Calculated properties

Calculations on CuNi$_4$Li$_3$ (Pmna) with r2SCAN yield a root mean square Fermi velocity of 3.05 10⁵ m/s, an intraband plasma frequency for a-axis polarisation of 4.23 eV, a b-axis plasma frequency of 3.09 eV and an ω$_p$,c of 3.55 eV.

With r2SCAN, we obtain for Be$_4$Ni$_5$Mg (P4/mmm) a root mean square Fermi velocity of 6.48 10⁵ m/s, an intraband plasma frequency for a-axis polarisation of 5.70 eV, a b-axis plasma frequency of 5.70 eV and an ω$_p$,c of 5.31 eV.

Calculations on Ti$_2$ZrN (Cmmm) with r2SCAN yield a root mean square Fermi velocity of 4.49 10⁵ m/s, an intraband plasma frequency for a-axis polarisation of 2.71 eV, a b-axis plasma frequency of 3.66 eV and an ω$_p$,c of 4.14 eV.

Calculations on Ga$_3$Nb$_5$ (I4/mcm) with r2SCAN yield a root mean square Fermi velocity of 3.04 10⁵ m/s, an intraband plasma frequency for a-axis polarisation of 2.00 eV, a b-axis plasma frequency of 2.00 eV and an ω$_p$,c of 3.75 eV.

With r2SCAN, we obtain for TaTe$_5$ (Cmcm) a root mean square Fermi velocity of 5.62 10⁵ m/s and an average plasma frequency parallel to the layers calculated with r2SCAN of 4.34 eV.

With r2SCAN, we obtain for Ti$_4$CN (Imma) a root mean square Fermi velocity of 2.87 10⁵ m/s, an intraband plasma frequency for a-axis polarisation of 2.82 eV, a b-axis plasma frequency of 2.78 eV and an ω$_p$,c of 2.74 eV.

Calculations on HfScN$_2$ (P6$_3$/mmc) with r2SCAN yield a root mean square Fermi velocity of 4.81 10⁵ m/s, an intraband plasma frequency for a-axis polarisation of 3.83 eV, a b-axis plasma frequency of 3.83 eV and an ω$_p$,c of 4.86 eV.

Calculations on Ir$_2$Si (Pnma) with r2SCAN yield a root mean square Fermi velocity of 3.45 10⁵ m/s, an intraband plasma frequency for a-axis polarisation of 3.43 eV, a b-axis plasma frequency of 3.35 eV and an ω$_p$,c of 2.72 eV.